Calculated properties

Within PET-MAD-S 1.6 (machine-learned potential), CuPt-type copper thiogallate is found to have an E_form of -0.55 eV per atom. Within GGA-PBEsol, orthorhombic gold gallium aluminum antimonide (AuGaAlSb3) in Imm2 is found to have an E_form of 0.01 eV per atom. Within r²SCAN, cubic strontium magnesium rhenium selenide (Sr2MgReSe6) in Fm-3m is found to have an E_form of -0.95 eV per atom. Within revPBE, cubic Sc-Ru-Ga compound ScRuGa2 in Fm-3m is found to have an E_form of -0.48 eV per atom.